Simulation summary

When a Zn atom (neighbours O at 1.89, 1.97 and 1.99 Å; H at 1.66 Å; nearest metal Zn at 2.84 Å; 1.66 Å from the defect) at an O vacancy holding one H (charge +1; as H on metal; the missing O was bonded to 2 In and 2 Zn; nearest metals Zn at 1.8 Å, Zn at 1.8 Å, In at 2.6 Å, In at 2.7 Å and Ga at 2.8 Å) in amorphous InGaZnO4 quenched at 270 K/ps is calculated with HSE06 ΔSCF on r²SCAN geometries (remark: not checked against measurements; a learned potential made the glass; without the cell's charged background, about 0.2 eV higher per unit of positive charge), the Zn 2p XPS binding energy shift vs. the mean over Zn atoms in the defect-free film is -0.17 eV.